Simulation summary

When the reaction O-H* + Hf(NEtMe)4 → O-Hf(NEtMe)3* + HNEtMe (Hf(NEtMe)4 = tetrakis(ethylmethylamido)hafnium) at a full inhibitor layer of (dimethylamino)trimethylsilane (bound by SiMe3(NMe2) + H* → SiC3H9* + C2H7N; 2.5 per nm²), less one molecule per cell, on amorphous HfO2 with 6.7 OH per nm² (1.19 nm² cell, gas at 10 Pa) is calculated with transition-state theory on r2SCAN+rVV10 (remark: not checked against measurements; crowded by its periodic images; from a constrained structure, not a true saddle; one patch of a glass that a learned potential made; the top may be a constrained point on the way into the layer; with estimated vibrations), the log k (base 10, k in s⁻¹) for the surface reaction from the adsorbed state at 250 °C is 2.9.